How well do first-principles methods describe C15 GdMn2?

Net moment. Calculations give 0 μB/atom with r²SCAN+rVV10. Experiment gives 0.95 μB (saturation moment per atom, MgCu2 type (C15), 0 K), 0.933 μB (saturation moment per atom) and 0.967 μB (saturation moment per atom, C15, 4.2 K, extrapolated to infinite field, magnetization).